DFT-PBEsol run on MnCo2NiPt4 [Fmm2, orthorhombic] finished: magnetization M = 1.2 μB/atom
DFT-HSE06 run on calcium tin oxide (CaSnO3) [R-3, rhombohedral], hafnium replacing calcium (Hf_Ca), substitution level 1/6 (remark: doubtful: two programs disagree under PBEsol) finished: substitutional energy = -0.1 eV